Simulation summary

amorphous Ti42Si8N50 with one Ti atom replaced by Be, site-averaged
functional: PBEsol on r2SCAN geometries
remark: not checked against measurements; a learned potential made the glass; only 1 site gave a value; sites were chosen for an easy hop of the host's atom
excess activation energy of vacancy-mediated hopping over Ti's own (hop barrier difference less vacancy binding): -1.09 eV

aniline adsorbed on hydroxylated tetragonal SrTiO3(001), SrO-ended, with 3.3 OH that bridge two Sr and 3.3 lattice OH per nm², coverage 0.83 per nm², intact
functional: r2SCAN+rVV10
remark: not checked against measurements; the real surface's reconstruction is left out; the surface is metastable, as it has a lower form; a bond of the surface opens
E_ads (negative for stable adsorption): -1.13 eV